Calculated properties

When an O atom (neighbours Ga at 1.83 Å (which has 4 O), In at 2.09 Å (5 O), In at 2.19 Å (5 O)) in low-density amorphous InGaZnO4 (5.24 g/cm³) (quenched structure 4, no defects) is calculated with r²SCAN (remark: not checked against measurements; a learned potential made the glass), the initial-state O 1s binding-energy shift (relative to its element's mean in the defect-free film) is 0.01 eV.